Computed values

crystal, space group, system, functional, remark, result
ScZr2Co, Pnma, "(100) surface, 9.2 Å film", r2SCAN, -, mean density of states in a window of roughly ±0.2 eV centred on E_F 1.266 states/eV per atom
Sc2CuS, -, "(110) film, about 10 Å thick (on the ordered crystal's own axes)", BEEF-vdW, -, mean density of states in a window of roughly ±0.2 eV centred on E_F 0.792 states/eV per atom
hexagonal CoSn, P6_3/mmc, -, LDA, -, mean density of states in a window of roughly ±0.2 eV centred on E_F 1.012 states/eV per atom; Fermi-surface average of v_F 2.985 10⁵ m/s
(100)-oriented tetragonal La2Y2Ge2O surface, I4/mmm, 4.5 Å slab, r2SCAN, -, mean density of states in a window of roughly ±0.2 eV centred on E_F 0.884 states/eV per atom
monoclinic PdSnSe3, P2_1/m, -, rVV10, -, mean density of states in a window of roughly ±0.2 eV centred on E_F 0.405 states/eV per atom; Voigt–Reuss–Hill shear modulus 12.75 GPa; Hill-averaged Young's modulus 34.70 GPa; Hill-averaged Poisson ratio 0.361
cubic TiPdNiAl, F-43m, -, rev-vdW-DF2, -, mean density of states in a window of roughly ±0.2 eV centred on E_F 0.872 states/eV per atom; Fermi-surface average of v_F 3.052 10⁵ m/s
(100)-oriented tetragonal BaMg2Ge2 surface, I4/mmm, 6.9 Å slab, HSE06, -, mean density of states in a window of roughly ±0.2 eV centred on E_F 0.417 states/eV per atom
cubic Cr2Pt6B, Fm-3m, -, optB86b-vdW+SOC, doubtful, mean density of states in a window of roughly ±0.2 eV centred on E_F 0.718 states/eV per atom